Crystal  Space group  Case  Method  Remark  Result
wurtzite ZnO with 8.33% of the anions replaced by Se  -  unstrained single-domain Zn<sub>48</sub>O<sub>44</sub>Se<sub>4</sub> supercell  r2SCAN  not checked against measurements  C11 191 GPa; C12 113 GPa; C13 102 GPa; C33 214 GPa; C44 37 GPa
alpha-quartz GeO<sub>2</sub>  P3<sub>1</sub>21, No. 152  F<sub>O</sub>, lowest-energy configuration for each charge state  r2SCAN  not checked against measurements  minimum principal component of the elastic dipole tensor, charge state +1, Fermi level at the valence band maximum (positive for expansion) -2.0 eV; intermediate principal component of the defect elastic dipole in charge state +1, Fermi energy at the valence-band maximum, positive for a defect that expands the host -0.1 eV; largest elastic dipole eigenvalue at charge +1, Fermi energy at the valence-band maximum (positive if the lattice expands) 1.9 eV
B_Al substitutional defect at the 180° DW on (11-20) in wz-AlN  -  armchair 180° wall, charge state 0, A = 107 Å² per defect, wall moved as a whole and held flat  r²SCAN+rVV10  not checked against measurements  activation energy for the domain wall to step through the defect (easier direction) 2.007 eV; activation energy for the domain wall to step through the defect (harder direction) 2.007 eV; overall barrier to wall passage through the defect, lower-barrier direction 2.254 eV; highest overall energy barrier for domain-wall motion past the defect in the harder direction 2.254 eV; pristine-wall migration barrier for the same area of wall 2.042 eV
ruthenium adatom on the Si termination of CsCl-type RuSi(111)  -  ideal surface with the energetically preferred termination  PBEsol + transition-state theory with r²SCAN vibrations  the same calculation in r2SCAN missed its lab check on pure metals' adatoms; this ideal face wouldn't be stable in equilibrium  log10 of the surface-defect hopping diffusivity in cm²/s at 300 °C -22.8; base-10 logarithm of the surface mass-transport coefficient δD in cm³ s⁻¹ at 100 °C, stoichiometric material -57.0; base-10 logarithm of the surface mass-transport coefficient δD in cm³ s⁻¹ at 300 °C, stoichiometric material -40.6; base-10 logarithm of the surface mass-transport coefficient δD in cm³ s⁻¹ at 400 °C, stoichiometric material -36.1
interstitial H near the interface of SiO<sub>2</sub> with the ±c faces of 4H-SiC  -  7.0 Å into the 4H-SiC from interface 2, the C face, (000-1), of 4H-SiC against SiO2, bonded to 1 C + 1 Si at charge +1, bonded to 4 Si at charge -1  HISS  one site in one model; the same calculation in HSE06 missed its lab check  E<sub>t</sub> − E<sub>v</sub> (+1/-1), 4H-SiC 2.14 eV
Ga-doped wurtzite Al<sub>0.67</sub>Sc<sub>0.33</sub>N with Ga on 33.3% of cation sites  -  fully relaxed Sc<sub>16</sub>Al<sub>16</sub>Ga<sub>16</sub>N<sub>48</sub> supercell, one special quasi-random structure  LDA  the same calculation in r2SCAN+rVV10 missed its lab check  k_t² 16.7 %
cluster of 3 Mn atoms on Cu(111)  -  lowest total energy among the structures sampled, no cluster-surface reaction  RPBE  the same calculation in r2SCAN+rVV10 missed its lab check  energy released per atom when isolated adatoms aggregate into the cluster (positive if exothermic) 0.18 eV; binding energy of one atom to the rest of the adsorbed cluster, relative to an isolated adatom (positive if bound) 0.50 eV; average binding energy per atom of the supported cluster, free-atom reference (positive = bound) 2.22 eV
InGaZnO4  P2/m  N on O's site next to Zn on Ga's site, Ga and Zn ordered in rows, charge +3, C1 symmetry, local vibrational mode: the 2nd highest of 3, an asymmetric O-N-O stretch  r2SCAN  its lab check passed, but had no case like this  harmonic ¹⁴N → ¹⁵N isotope shift for the defect N atom -18.6 cm^-1
hydroxylated (001) face of anatase-phase TiO<sub>2</sub> bearing 4.7 terminal OH groups per square nanometer  -  surface Ti atom (bonded to 5 O, and to O of the adsorbate; 1.5 Å below the adsorbate-free surface's top heavy atom) beside the adsorbed product of the step O-TiCl3* + H2O → O-TiCl2(OH)* + HCl (earlier: TiCl4 binds at O-H and loses Cl as HCl), surface coverage 0.78 nm⁻²  PBEsol ΔSCF on r²SCAN+rVV10 geometries  its lab check passed, but had no case like this; the real surface's full reconstruction is left out; the product may have lower forms; less sure for a transition metal in a compound  Ti 2p3/2 core-level shift with respect to the substrate line 0.06 eV
beta-Ga<sub>2</sub>O<sub>3</sub> (010) (clean surface)  -  Cl atom (in Cl3Hf; bonded to Hf, and to Ga of the surface; one of 2 alike) of the adsorbed product of the step HfCl4 → HfCl3* + Cl*, surface coverage 0.73 nm⁻²  HSE06 ΔSCF on r²SCAN+rVV10 geometries  its lab check passed, but had no case like this; the surface is metastable, as it has a lower form; the product may have lower forms  Cl 2p3/2 BE (vs. E<sub>vac</sub> of the adsorbate-free surface, one-point calibration to experiment) 205.36 eV
gas-phase ion-pair formation e⁻ + AlMe2(CF3) → AlMe2⁺ + CF3⁻ + e⁻  -  -  CCSD(T)//ωB97X-D3(BJ)  not checked against measurements  0 K thermochemical limit for the reaction 8.00 eV
m-Hf<sub>0.5</sub>Zr<sub>0.5</sub>O<sub>2</sub> (001) slab in vacuum (P21/c, 6 cation layers)  -  clean slab, biaxial strain ε = +3%, Hf planes alternating with Zr planes  r²SCAN+rVV10  not checked against measurements  cation interlayer distance d_1,2, counted from the surface and averaged over the two sides of the slab 2.660 Å; cation interlayer distance d_2,3, counted from the surface and averaged over the two sides of the slab 2.585 Å; cation interlayer distance d_3,4, counted from the surface and averaged over the two sides of the slab 2.588 Å
bare RuAl(110)  -  C atom (bonded to H, C and N, and to Ru of the surface) of intact adsorbed pyridine, coverage 1.00 per nm²  RPBE ΔSCF on r²SCAN+rVV10 geometries  its lab check passed, but had no case like this  binding energy of the C 1s photoemission line (zero at the Fermi level, calibrated using one measured line) 284.94 eV
an isolated pair of neutral K and Mn atoms  -  lowest electronic state found, head-on collision, by centre-of-mass energy  scalar-relativistic r²SCAN  not checked against measurements  turning-point distance for a collision energy of 1000 eV 0.4869 Å; turning-point distance for a collision energy of 3000 eV 0.3261 Å
bare Si(100), with buckled dimers (p(2×2))  -  O atom (bonded to C; one of 2 alike) of intact adsorbed CoCp(CO)2, coverage 0.85 per nm²  HSE06 ΔSCF on r²SCAN+rVV10 geometries  its lab check passed, but had no case like this; partly dissociated, with a bond stretched by over 18%; less sure, as electrons probably drifted into a level that the hole pulls down  O 1s BE (vs. E<sub>vac</sub> of the adsorbate-free surface, one-point calibration to experiment) 538.60 eV
Pd<sub>2</sub>Si  P-62m, No. 189  isolated [0001] nanowire with a diameter of 0.96 nm, made, 18 atoms per unit cell, composition Pd<sub>12</sub>Si<sub>6</sub>, T = 300 K, transport along the wire axis  r2SCAN  not checked against measurements  ballistic Landauer conductance 6.44 G₀; conductance per unit cross-section in the ballistic limit 0.686 ×10¹⁵ S/m²; ballistic G/A as a fraction of the bulk value 1.46; (σ/τ)/(σ/τ)_bulk at equal constant τ 1.17
GaN  -  Ca<sub>Ga</sub>  DD-RSH-CAM  a lower state may be missing; this method missed its lab check on levels  luminescence band width at 300 K for capture of an electron by the defect with charge 0 0.51 eV
amorphous 2:1:1 indium-gallium-zinc oxide  -  In atom (bonded to 5 O; 3.89 Å from the defect) at interstitial H (charge -1; as H on metal; nearest metals Ga at 1.8 Å, In at 2.1 Å, Zn at 2.6 Å, Zn at 2.7 Å and In at 3.0 Å)  r2SCAN  not checked against measurements; a learned potential made the glass; usually not the lowest form at this charge; without the cell's charged background, about 0.2 eV higher per unit of positive charge; with the core hole its sign may differ  initial-state chemical shift of the In 1s binding energy from its mean in the defect-free film 0.13 eV; initial-state In 1s core-level shift (CLS) from the same atom's binding energy in the pristine structure 0.00 eV
Cl-covered Ge(001)-2×1  -  reaction GeH4(g) + Cl* → H* + GeH3Cl(g) (exchange with a surface group; the two bonds swap partners) at a surface Ge atom, 2.56 nm² cell  ωB97M-V//r²SCAN+rVV10  not checked against measurements  E<sub>a</sub> (relative to the adsorbed state) 1.27 eV; apparent barrier referenced to separated reactants 1.11 eV; backward barrier from the adsorbed products 1.52 eV; effective energy barrier including the desorption step (largest climb from any state to any later state) 1.27 eV
gaseous GaH  -  name: gallium monohydride  PBE0-D3(BJ)//ωB97X-D3(BJ)  not checked against measurements; more diffuse functions might bind the anion more  electron affinity E(optimized neutral) − E(optimized anion) 0.20 eV; vertical detachment energy of the anion 0.20 eV
SiO<sub>2</sub> (amorphous, 4.1 surface OH per nm²)  -  C atom (in a molecule with no bond to the surface; bonded to 2 H and 2 C) of intact adsorbed Si(nPr)(OMe)3, surface coverage 0.69 nm⁻²  PBEsol ΔSCF on r²SCAN+rVV10 geometries  not checked against measurements; one small patch, and a learned potential made the glass; the surface is metastable, as it has a lower form  core-level C 1s binding-energy shift (relative to C bonded to 2 H and 2 C in gaseous Si(nPr)(OMe)3) -0.57 eV
FSG (SiOF) with 7 at.% F (modeled as Si<sub>36</sub>F<sub>8</sub>O<sub>68</sub>)  -  one HF molecule, diffusion bottleneck of a single cell, in an Si13O13 ring, centered 2.34 Å from the closest atom of the guest-free glass, closest contact d(H–O) = 1.80 Å  PBE0-D3(BJ) on r²SCAN+rVV10 geometries  not checked against measurements; the glass is a bond-switching model  bottleneck energy of the easiest permeation path through the glass, relative to the permeant in vacuum -0.12 eV; migration energy E<sub>m</sub> (deepest site to the peak of the lowest-barrier path across the glass) 0.21 eV
gas-phase dissociative electron attachment e⁻ + AlH(NMe3) → AlH⁻ + NMe3  -  -  ωB97M-V//ωB97X-D3(BJ)  not checked against measurements  0 K thermochemical limit for the reaction 0.62 eV
the gas-phase abstraction Ta(CH3)3Cl2 + H → Ta(CH3)3Cl + HCl  -  -  ωB97X-D3(BJ)  -  Ta–Cl interatomic distance for the bond that reacts in the first reactant 2.33 Å; Mayer bond order of the reacting Ta-Cl bond in the first reactant 1.11; q<sub>Hirshfeld</sub>(Ta) in the first reactant 0.68 e
clean GaN (10-10)  -  neutral O atom on N's site, surface supercell of 1.32 nm²  r²SCAN+rVV10  the dopant has lost some of that site's bonds; the reference has a trapped carrier, so it depends on that one's depth  mean O–host bond length with O two atomic layers below the topmost layer 1.95 Å
gas-phase ion-pair formation e⁻ + MoCl4(PMe3) → MoCl3(PMe3)⁺ + Cl⁻ + e⁻  -  -  B2GP-PLYP-D3(BJ)//ωB97X-D3(BJ)  not checked against measurements  0 K thermochemical limit for the reaction 6.37 eV
first intermediate in the aqueous cleavage of the Si-O bond of SiF3-OSiH3 (a cluster model of SiO2) by HF with HCl  -  3 further explicit waters, etchant at 1 mol/L, its parts already together, associative path; at this point: adduct  ωB97M-V/SMD//B3LYP-D4  -  Wiberg bond order (WBO) of the silicon–oxygen bond to the leaving group 0.65; intrinsic atomic orbital partial charge on the central silicon atom 2.06 e; net atomic charge of the leaving O from IAO population analysis -0.99 e
Ni impurity at the Σ5 (210)[001] symmetric tilt grain boundary in face-centered cubic Ag  -  solute in its most stable interstitial site, area per solute 0.75 nm²  r2SCAN  this method missed its lab check  E<sub>seg</sub> relative to a substitutional site in bulk Ag (negative if bound) -0.16 eV
fcc Cu(111) / Al3-terminated C15 Al2Ca(111) junction  -  layers listed bottom to top, 19:4 commensurate supercell, up to 1.2% strain, close-packed directions misaligned by 23° between successive crystals  r2SCAN  an idealized interface; a layer is distorted or partly rebuilt  interlayer spacing between the lower Cu and the upper Al<sub>2</sub>Ca 1.68 Å; shortest Cu-Al distance between the lower Cu and the upper Al<sub>2</sub>Ca 2.33 Å; shortest Cu-Ca distance between the lower Cu and the upper Al<sub>2</sub>Ca 3.35 Å
clean monoclinic ZrO<sub>2</sub>(-111)  -  ordered monolayer of the alcohol C12H26O (R-OH → RO* + H*, R = dodecyl, H* on a surface anion), 1-molecule cell, 2.25 molecules/nm²  rev-vdW-DF2  this kind of calculation missed its lab check; such tilts were far too large  angle between the chain axis and the surface normal 67 degrees
O at an interstitial site in amorphous In-Ga oxide (In:Ga = 1:2 at. ratio)  -  at a site where it rests at charge 0 as a peroxide ion, with O bonded to Ga at 1.90 Å, Ga at 1.97 Å, and O bonded to In at 2.15 Å, In at 2.26 Å  r2SCAN  a learned potential made the glass; not checked against measurements, and a related check on crystals missed; a single hole may be bound too weakly; one site in one model  effective correlation energy U -0.08 eV
aqueous conversion of [Cu(C2H4N4)(H2O)5]²⁺ (octahedral, doublet, ligand bound by 1 ring N, protonated at ring N) to [Cu(C2H4N4)(H2O)4]²⁺ (square pyramidal, doublet, ligand bound by 1 ring N, protonated at ring N)  -  balanced by liquid water; ligand, in any protonation state: 3-amino-1,2,4-triazole  r²SCAN-D4/SMD//B3LYP-D4 with no outer waters  not checked against measurements  standard Gibbs energy change (ΔG°, 25 °C) 6.0 kJ/mol